First-principles data

r²SCAN run on monoclinic Ga₂O₃, S-for-O substitution adjacent to a Be-for-Ga substitution, defect charge +3, Ga site with CN = 6 and O site with CN = 4, C1 (pseudo-Cs) symmetry (remark: the structure may be metastable in r2SCAN) finished: ⟨d(S–O)⟩ over 2 O neighbors of the defect S = 1.579 Å, d_min(Be–O) at the defect = 1.578 Å, net spin magnetic moment = 0 Bohr magnetons
HSE06 at r2SCAN's lattice run on monoclinic HfO₂ in P2₁/c, no. 14, S-for-O substitution adjacent to an In-for-Hf substitution, C1-symmetric defect at the 4-fold O site, q = +3 finished: ⟨d(S–O)⟩ over 2 O neighbors of the defect S = 1.593 Å